Calculated properties

| compound | symmetry | case | method | remark | result |
|---|---|---|---|---|---|
| TaNi6Si4 | P-6m2 | - | vdW-DF3-opt2 | - | density of states within about 0.4 eV of the Fermi energy 0.472 states/eV per atom |
| RbO2Cl | Cmcm | -1% biaxial strain in the (001) plane | DFT-PBEsol | - | static εr 6.6 |
| Na2CaHfTe4 | P2/m | at 2 GPa | revM11 | - | calculated band-gap energy 5.15 eV |
| CaSrBaAs2 | Cmc2_1 | - | DFT-r2SCAN | - | mass density 4.077 g/cm3; average nearest-neighbor distance ⟨dNN⟩ 3.033 Å; a-axis lattice constant 4.729 Å; b lattice parameter 18.36 Å; unit-cell parameter c 7.785 Å; avg. NN distance at the Ca site (4 neighbors) 2.910 Å |
| PdHf2Sb3 | P-4m2 | - | vdW-DF2 | - | calculated band-gap energy 0.00 eV |
| Ga6ScMg | P4/mmm | - | MACE-MPA-0 (machine-learned potential) | - | volume 18.1 Å^3/atom |
| B19 PtNb | - | - | r²SCAN+SOC | - | density of states within about 0.2 eV of the Fermi energy 0.820 states/eV per atom; mean Fermi speed 4.072 10⁵ m/s |
| CdPb3S3Se | R3m | - | DFT-r2SCAN | - | E_form -0.68 eV atom⁻¹ |
| Cd2C3 | C2/m | using the Mg2C3 cell parameters | DFT-r2SCAN | - | average nearest-neighbor distance ⟨dNN⟩ 1.687 Å; avg. NN distance at the Cd site (6 neighbors) 2.369 Å |
| B5N2P2As | I-4m2 | -2% uniaxial strain along [001] | TASK | - | calculated lowest direct bandgap 0.412 eV |
| InCu2Ca | Fm-3m | - | WC | without LO-TO splitting | top zone-centre optical mode 232 1/cm |
| Cd2YSbO6 | R3 | - | DD-RSH-CAM | - | calculated lowest direct bandgap 4.779 eV |
| SrLi2Na2P2 | R-3m | - | DFT-PBEsol | - | bulk modulus 37 GPa |
| In3Zn3Pt2PdZr3 | Imm2 | 20 GPa | DFT-r2SCAN | without LO-TO splitting | top zone-centre optical mode 251 1/cm |
| SnMg2SiO6 | R3 | - | PBEsol+D3(BJ) | doubtful | harmonic mean of the directional hole effective masses 2.085 m_0 |
| Al4AuMg | C2/m | - | DFT-r2SCAN | - | mass density 5.416 g/cm3; average nearest-neighbor distance ⟨dNN⟩ 2.829 Å; a-axis lattice constant 5.030 Å; b lattice parameter 8.656 Å; unit-cell parameter c 4.943 Å; conventional-cell β 110.3 deg |
| Ir2Si3 | P6_3/mmc | - | r²SCAN+rVV10 | - | density of states within about 0.2 eV of the Fermi energy 0.290 states/eV per atom |
| NiCo2Ru2 | P2/m | (001)-plane biaxial strain: -2% | DFT-HSE06 | doubtful | E(ε) − E(0) 15.47 meV/atom; avg. in-plane stress (+ = tension) -8.375 GPa |
| A15 AlV3 | - | - | MACE-MPA-0 (machine-learned potential) | - | volume 13.9 Å^3/atom |
| GaZn2V | P4/mmm | - | BLYP | without LO-TO splitting | top zone-centre optical mode 248 1/cm |
| TaZrBa2O6 | Fm-3m | - | DFT-PBEsol | - | volume 14.0 Å^3/atom |
| Ni8CoFeMn2 | Fmmm | - | MACE-MPA-0 (machine-learned potential) | not the ground state | GH 81.31 GPa; Hill-averaged Young's modulus 209.9 GPa; highest Γ-point phonon frequency of the simulation cell 277.3 1/cm; E_mix (ref. MnCoNi4 and MnFeNi4, both Pmmm) -5.934 meV/atom; isotropic Poisson ratio (VRH) 0.291; longitudinal wave speed cL in a polycrystal 5.712 km s⁻¹ |
| GaYLaGe | Amm2 | - | DFT-r2SCAN | - | volume 25.5 Å^3/atom |
| RhLi2Sb | F-43m | - | rev-vdW-DF2 | without LO-TO splitting | top zone-centre optical mode 373 1/cm |
| Sn2MgSe2Te | P3m1 | - | optB86b-vdW | - | density of states within about 0.2 eV of the Fermi energy 0.021 states/eV per atom |
| CsIF6 | R-3 | (10-10)-plane biaxial strain: -2% | PET-MAD-S 1.6 (machine-learned potential) | - | volume 18.2 Å^3/atom |
| LuYRbF7 | Amm2 | - | r²SCAN+D3(BJ) | - | lowest q = 0 optical phonon frequency ν_opt (minus sign if imaginary) 53.07 1/cm; orientationally averaged electronic relative permittivity εr,∞ 2.140; isotropically averaged refractive index n(λ → ∞) 1.463 |
| Ag2InAu | P4/mmm | - | DFT-r2SCAN | - | volume 18.8 Å^3/atom |
| GaCd2NaSe4 | I-42m | - | rev-vdW-DF2 | - | volume 28.6 Å^3/atom |
| Ba4SeTe3 | Cmmm | - | DFT-r2SCAN | - | static εr 12.2 |
| NbB4 | Immm | - | MS-PBEl | - | volume 9.1 Å^3/atom |
| Al3NbTi2 | P-3m1 | - | DFT-r2SCAN | - | a-axis lattice constant 4.533 Å; unit-cell parameter c 5.511 Å; mass density 4.564 g/cm3; average nearest-neighbor distance ⟨dNN⟩ 2.677 Å |